Q: What does r²SCAN+SOC give for Li6TaBiO8 (Fmm2) (-3% uniaxial strain along [010], other dimensions held) (remark: doubtful)?
A: The hole mass (harmonic mean over directions) is 2.608 m_e.

Q: What does DFT (PBEsol) give for ZrNiZnSi2 (I-4m2)?
A: The formation energy is -0.61 eV per atom.

Q: What does DFT (r2SCAN) give for Ge7S2SeTe4 (R3m) (+0.8% biaxial strain in the (0001) plane)?
A: The electron effective mass is 0.22 electron masses.

Q: What does optB88-vdW give for orthorhombic Mg2GeO4 (Imma)?
A: The calculated smallest direct gap is 3.273 eV.
Measurements on Mg2GeO4 (spinel, Fd-3m) find an optical gap of 5.1 eV (film, spectroscopic ellipsometry).

Q: What does DFT (PBEsol) give for MgCu2SiS2TeSe (Cm) (Cm order with 50% unlike pairs)?
A: The volume is 21.3 Å³ per atom.

Q: What does r²SCAN+SOC give for tetragonal PbSnZnSe3 (I4mm)?
A: The density of states within about 0.2 eV of the Fermi level is 0.085 states/eV per atom.

Task: estimate the optB88-vdW result for orthorhombic WMo2CrC4 (Imm2) (ordered, space group Imm2, 44% unlike pairs) (remark: doubtful: it includes the strain energy of another functional's geometry).
Answer: formation energy -0.18 eV per atom

Task: estimate the sX-LDA result for PbHfS3 (Pm-3m).
Answer: calculated band gap 0.84 eV

Task: estimate the SevenNet-l3i5 (machine-learned potential) result for orthorhombic CsKMoOF5 (Imm2) (+1% biaxial strain parallel to (010)).
Answer: energy relative to the unstrained cell 0.121 meV/atom and mean in-plane stress, positive in tension 0.089 GPa

Task: estimate the SCAN0 result for trigonal Ba3HfMn2O9 (P3m1).
Answer: calculated smallest direct gap 3.872 eV and largest spin moment on one atom 2.889 μB

Q: What does DFT (PBEsol) give for HgZnS2 (P63mc)?
A: The elastic constant C13 is 48.73 GPa, the elastic constant C33 is 123.7 GPa, the elastic constant C44 is 20.77 GPa, the Poisson's ratio (Hill average) is 0.347, the longitudinal speed of sound in a polycrystal is 3.966 km/s and the transverse speed of sound in a polycrystal is 1.917 km/s.

Task: estimate the DFT (LDA) result for orthorhombic CO2 (Pbcn) (under 6 GPa) (remark: doubtful: the pseudopotential, basis or grid may have caused an error).
Answer: electron effective mass 2.03 electron masses